{"formula": "Ag2CrO2(PO4)", "sg": "C2/m", "case": "(20-1) surface plane, terminated by 2 Ag over O", "xc": "r²SCAN", "displacement of surface silver atoms away from the middle of the slab [Å]": -0.76}
{"formula": "K2GeF6", "sg": "P-3m1", "case": "(0001) surface plane, terminated by K over 3 F", "xc": "r²SCAN", "surface energy γ [J m⁻²]": 0.18}
{"formula": "VTe2", "sg": "C2/m", "xc": "r2SCAN+rVV10", "exfoliation energy per unit area [meV/Å^2]": 24.1, "exfoliation energy E_exf [meV/atom]": 97, "Fermi-level DOS of the isolated layer [per eV per atom]": 0.31, "monolayer work function [eV]": 5.15, "net magnetic moment of the monolayer [μB per formula unit]": 1.41}
{"formula": "Ag2InAlTe4", "sg": "I-4", "case": "Al vacancy, in the growth that favours it most", "xc": "r2SCAN+rVV10 with HSE06 band edges", "defect formation energy at the valence band maximum (q = -3) [eV]": 3.98}
{"formula": "C12H24Br2FeN24O6", "sg": "P-1", "case": "(1-10) surface, ending in O (out of NO2) over H (out of 3 H), H, H (out of 3 H), Br (out of BrO), O (out of BrO), 2 H (out of 3 H), 2 H (out of 3 H), H, NO (out of NO2) and C2N, from the bulk band edges", "xc": "r2SCAN+rVV10", "electron affinity (EA) [eV]": 4.45}
{"formula": "SrMgSbF", "sg": "P4/nmm", "case": "cobalt atom occupying a magnesium lattice site, at the defect's most favorable μ limit", "xc": "r2SCAN with HSE06 band edges", "remark": "further charges may be stable", "defect formation energy at the valence band maximum (q = +3) [eV]": 1.59, "defect formation energy at the valence band maximum (q = +2) [eV]": 1.03, "defect formation energy at the valence band maximum (q = 0) [eV]": 0.69, "defect formation energy at the valence band maximum (q = -1) [eV]": 1.64, "defect formation energy at the valence band maximum (q = -2) [eV]": 3.91}
{"formula": "GeAt4O12", "sg": "P-1", "case": "nickel atom occupying an astatine lattice site, 2i site at (0.01, 0.72, 0.33)", "xc": "r2SCAN with HSE06 band edges", "(4-/3-) charge transition level above the VBM [eV]": 2.74, "(4-/3-) charge transition level below the CBM [eV]": 0.56}
{"formula": "ZnInVF6", "sg": "C2", "case": "(100) surface plane, terminated by half a plane of F over half a plane of F and F, from the bulk band edges", "xc": "r2SCAN+U", "ionization potential [eV]": 6.08}
{"formula": "SiSe2", "sg": "I4/mcm", "case": "P on Si's site", "xc": "r2SCAN+rVV10 with HSE06 band edges", "PL band width W(300 K) for electron capture by the +1 state [eV]": 0.36}
{"formula": "CoPt3", "sg": "Pm-3m", "xc": "r²SCAN", "theoretical band gap with SOC [eV]": 0.00}
{"formula": "In4.5Sc1.5WO12", "sg": "R-3", "case": "random-alloy phase", "xc": "r²SCAN", "ΔEf [eV atom⁻¹]": -2.33}
{"formula": "Cd2SeS", "sg": "P3m1", "case": "hydrogen interstitial defect, at the defect's most favorable μ limit", "xc": "r2SCAN+rVV10 with HSE06 band edges", "remark": "further charges may be stable", "defect formation energy at the valence band maximum (q = +1) [eV]": 0.40, "defect formation energy at the valence band maximum (q = -1) [eV]": 3.76}